DFT results

A neutral V vacancy (site 5 of 7) in V13Cr3 in Amm2 (32-atom cell) was studied in DFT-r2SCAN, where its near-Fermi-level density of states (DOS, window half-width ≈ 0.4 eV) equals 1.286 states/eV per atom.

Ca2MgO3(11-20) in P-3m1 (6.5 Å thick film) was studied in sX-LDA, where its ionization potential equals 5.01 eV.